Within HSE06, KSbO2(001) surface in C2/c (11.5-Å-thick slab) is found to have an ionization energy of 5.2 eV.

half-Heusler YAuPb(110) surface (4.8-Å-thick slab) was studied in PBEsol, where its ionization energy equals 3.9 eV.

CdZnSe2(11-20) surface in R3m (8.3-Å-thick slab) was studied in PBEsol, where its ionization energy equals 5.7 eV.

A two-dimensional structure of Si3H was studied in PBE, where its ionization energy equals 4.8 eV.